| Crystal | Symmetry | Theory | Shear modulus of elasticity [GPa] | E [GPa] | experimental value |
|---|---|---|---|---|---|
| Li4MnSn2Se7 | Cc | r2SCAN | 13 | 35 | - |
| Cu2MgSnTe4 | I-42m | r2SCAN | 20 | 52 | - |
| Sc2RuAl3 | P63/mmc | r²SCAN+rVV10 | 77 | 190 | - |
| FeGa | R-3m | r2SCAN | 53 | 140 | - |
| Y2NS | R-3m | r2SCAN | 84 | 207 | - |
| Sr8PdN4 | R-3m | r²SCAN+rVV10 | 17 | 44 | - |
| Ag2HgSnTeS3 | Cm | r2SCAN | 14 | 37 | - |
| olivine-type magnesium thioaluminate | - | r²SCAN+rVV10 | 39 | 100 | - |
| Rb2CoCl5 | P4/mmm | r²SCAN+U | 8 | 20 | - |
| NbVInC | P-3m1 | PBEsol | 102 | 253 | - |
| α-samarium | R-3m | r2SCAN | 22 | 55 | shear modulus = 19.5 GPa (trigonal), Young's modulus = 49.7 GPa (α-Sm) |
| ThTa2O7 | Imma | r²SCAN+rVV10 | 104 | 257 | - |
| Cr4ZnGaC2 | P-6m2 | PBEsol | 131 | 324 | - |
| B11 ZrAg | P4/nmm | r2SCAN | 51 | 133 | - |
| AlTaO4 | Pbcn | r²SCAN+rVV10 | 144 | 366 | - |
| Zr2Fe2Ni5 | C2/m | r2SCAN | 67 | 180 | - |